- wurtzite-derived MgGeN2, Pt_Mg defect, substitution level 1/8: LDA theoretical gap between filled and empty levels 0.469 eV
- Hg1 S1 Se2 Zn2(100) (I-4m2), 8.0 Å thick film: LDA ionization energy 5.60 eV
- NbIr, (001) film, about 10 Å thick, with Hf for the outermost Nb: PBEsol mean distance to the nearest neighbour 2.716 Å, height between the outermost atoms 7.573 Å, distance from a replaced site to the nearest atom of the rest of the film 2.719 Å
- strontium copper tantalum sulfide (SrCuTaS4) (P2_1/m), Cu_Ta^{×} defect, 28-atom supercell: DD-RSH-CAM theoretical widest gap near the Fermi level 2.465 eV, theoretical gap between filled and empty levels 1.108 eV
- gallium aluminum arsenide (Ga2AlAs3) (P31m), Cd_Ga defect (site 1 of 2), substitution level 1/12: r2SCAN lattice constant a 6.948 Å, lattice constant c 6.613 Å, mean distance from the doped site to its 4 nearest neighbours 2.592 Å, change in volume per atom 1.088 %
- Rh2O3(II)-type Fe2O3(100) (Pbcn), 3.4 Å thick film: r2SCAN work function 5.53 eV; vs expt.: Fe2O3 (R-3c): work function = 5.4 eV (average for clean surface)
- ZrIr intermetallic (Cmcm): LDA density of states within about 0.2 eV of the Fermi level 0.387 states/eV per atom
- GaGe2Bi (I-42d), (110) surface, 4.2 Å film: TM (remark: doubtful: it includes the strain energy of another functional's geometry) surface energy 0.65 J/m2
- tungsten molybdenum nitride (W5MoN6) (P3m1), Ta_W defect (site 5 of 5), substitution level 1/20: r2SCAN substitution energy -1.19 eV
- Pt2CuAl3 intermetallic (P-4m2), V_Al^{×} defect (next to 4 Pt), 24-atom supercell, referenced to the pure elements: HSE06 (remark: doubtful: it includes the strain energy of another functional's geometry) formation energy 2.51 eV
- scandium iron silicide (Sc2Fe3Si) (P6_3/mmc), (10-10)-oriented surface, 8.5 Å thick film: PBEsol+DMFT theoretical band gap 0.00 eV
- TlTe (C2/c), Pb substituting for Tl, 1 in 16: r2SCAN (remark: doubtful) density of states within about 0.4 eV of the Fermi level 0.176 states/eV per atom
- Ag1 C1 N1 S1 (P2_1/m): r2SCAN+D3(BJ) mean electron effective mass 0.60 m_e
- YSc2Zn intermetallic (P4/mmm), B_i^{×} defect, 32-atom supercell, referenced to the pure elements: PBEsol formation energy 0.05 eV
- B2 Cu2 O6 Sr1 (I4/mcm), Sb_Cu defect, substitution level 1/8: r2SCAN (remark: not the ground state; doubtful: two programs disagree under PBEsol) theoretical widest gap near the Fermi level 1.195 eV, theoretical gap between filled and empty levels 0.000 eV
- Se1 Te5 Zn6 (Cm), Se_Te^{×} defect (site 4 of 5), 36-atom supercell: HSE06 theoretical widest gap near the Fermi level 1.803 eV, theoretical gap between filled and empty levels 1.803 eV